r2SCAN run on ordered In0.375Ga0.625 (space group P4/mmm, #123) finished: resistivity times mean free path along worst axis = 8.53 ×10⁻¹⁶ Ω m²
r2SCAN run on ordered Zr0.5Ti2.5Zn2 (space group P4/mmm, #123) finished: resistivity times mean free path along worst axis = 96.4 ×10⁻¹⁶ Ω m²